Calculated properties

Within r2SCAN+rVV10, the reaction Mg* + 2 H(Me2amd)(g) → Mg vacancy holding 2 H + Mg(Me2amd)2(g) (Me2amd = N,N'-dimethylacetamidinate) at a top Mg atom (originally bonded to 5 O) on clean MgO(100) (1.41 nm^2 surface supercell) (remark: this method missed its lab check on which materials etch) is found to have an overall ΔE per removed atom of 1.64 eV.

the gas-phase reaction CH2CHCCH → CHCCCH + H2 was studied in optB88-vdW//PBE0-D3(BJ) (remark: not checked against measurements), where its Δ_rH(298 K) equals 157.5 kJ mol⁻¹.

an O vacancy near the interface of SiO₂ on Si₀.₅Ge₀.₅(001) strained to Si (within a-SiO₂, 2.1 Å beyond interface 2, first shell of 2 Si) was studied in HSE06 (remark: one site in one model; one charge is only metastable; the defect moves or rebonds away from this site; this method missed its lab check), where its ε_vert(+2→+1) − E_VBM(Si₀.₅Ge₀.₅) equals 0.23 eV, its reorganisation energy released in charge state +1 after vertical charge transition from +2 equals 0.93 eV and its total mass-weighted displacement, +2/+1 equals 3.9 amu^½ Å.

Within r2SCAN, a free-standing 1 nm diameter [110] nanowire of Al [Fm-3m] (14 atoms per repeat) is found to have an electronic density of states at the Fermi energy, N(E_F) of 0.625 states/(eV atom).